Calculated properties

Crystal & Symmetry & System & Method & Remark & Result \\
\hline
BaTe$_{3}$ & P$\bar{4}$2$_{1}$m & - & DFT-HSE06 & - & calculated minimum direct band gap 1.59 eV \\
Ni$_{3}$VO$_{5}$ & R$\bar{3}$m & - & r2SCAN+U & - & heat of formation -1.63 eV/atom \\
Ti$_{2}$VO$_{6}$ & P2$_{1}$/c & - & r2SCAN+U & - & modulus of rigidity 100 GPa; Young's modulus 261 GPa \\
Mg$_{2}$V$_{3}$S$_{5}$ & C2/m & - & r2SCAN, with HSE06's ε∞ & - & ω$_{max}$(Γ) with LO–TO splitting 397 cm-1 \\
Mg$_{2}$Nb$_{3}$W$_{5}$ & P2$_{1}$/m & - & DFT-r2SCAN & - & ρ 11.95 g/cm³; energy above the lowest-energy combination of other phases 51 meV/atom; energy of cohesion 6.25 eV/atom; density of states at the Fermi level 0.46 per eV per atom \\
ZnScN & P63/mmc & - & DFT-r2SCAN & - & ρ 5.10 g/cm³; energy above the lowest-energy combination of other phases 776 meV/atom; energy of cohesion 4.11 eV/atom; density of states at the Fermi level 0.34 per eV per atom \\
VCu$_{2}$Bi & Pm & - & r2SCAN+rVV10 & - & net magnetic moment μ 0.01 Bohr magnetons per atom \\
NbVSe$_{8}$ & P422 & - & DFT-r2SCAN & - & net magnetic moment μ 0.00 Bohr magnetons per atom \\
Tm3ScS6 & C2/m & - & G₀W₀@r2SCAN & 4f levels left out & smallest direct quasiparticle gap from G0W0 on top of r2SCAN 3.46 eV; difference between the direct and fundamental band gaps (G0W0 from r2SCAN) 0.44 eV \\
CaPm2TlN (001) surface & P4/mmm, tetragonal & - & r2SCAN+rVV10 & - & surface energy σ 1.16 J/m^2 \\
ZrNH & Pnma & - & the relaxation of a second structure type (r2SCAN) & - & change in DFT band gap on transformation to the ZrBeSi-type structure 0.57 eV; relative volume change on going to the ZrBeSi-type phase -4.1 % \\
BaMgSe$_{2}$ & Pnma & (100) surface & r2SCAN+rVV10 & - & surface energy σ 0.73 J/m^2 \\
Mn2Te2Se & C2/m & - & HSE06+D3 & - & calculated band gap 0.00 eV \\
Cr5B2As & I4/mcm & - & DFT-r2SCAN & - & modulus of rigidity 121 GPa; Young's modulus 283 GPa \\
YInHfTe$_{5}$ & P31m & - & r2SCAN+rVV10 & - & mean atomic volume 33.6 Å³ per atom \\
Cu$_{2}$In$_{2}$O$_{5}$ & P2$_{1}$2$_{1}$2 & start: HSE06 & G₀W₀@HSE06 & - & HSE06+G0W0 band gap 2.92 eV; smallest same-spin direct gap from G0W0 on top of HSE06 3.31 eV; CBM exchange splitting (G0W0, HSE06 starting point) 0.00 eV; VBM exchange splitting ΔE$_{ex}$ (G₀W₀/HSE06) 0.00 eV \\